Simulation summary

When tetragonal In$_{2}$YEu (P4/mmm) is calculated with DFT-r2SCAN, the states at the Fermi level per eV per atom of its element (Eu 5d) is 0.64, the states at the Fermi level per eV per atom of its element (Eu 4f) is 0.41, the states at the Fermi level per eV per atom of its element (Y 4d) is 0.98, the states at the Fermi level per eV per atom of its element (In 5s) is 0.040 and the states at the Fermi level per eV per atom of its element (In 5p) is 0.34.
When orthorhombic Sn$_{3}$Sc (Cmcm) is calculated with DFT-r2SCAN, the states at the Fermi level per eV per atom of its element (Sc 3d) is 0.54, the states at the Fermi level per eV per atom of its element (Sn 5s) is 0.037 and the states at the Fermi level per eV per atom of its element (Sn 5p) is 0.25.
We ran DFT-r2SCAN on CaLaIr (Pnma) and found that its states at the Fermi level per eV per atom of its element (Ca 3d) is 0.16, its states at the Fermi level per eV per atom of its element (La 5d) is 0.47, its states at the Fermi level per eV per atom of its element (La 4f) is 0.026 and its states at the Fermi level per eV per atom of its element (Ir 5d) is 0.15.
When orthorhombic GdSi (Pnma) is calculated with DFT-r2SCAN, the states at the Fermi level per eV per atom of its element (Gd 5d) is 0.46, the states at the Fermi level per eV per atom of its element (Gd 4f) is 0.018 and the states at the Fermi level per eV per atom of its element (Si 3p) is 0.10.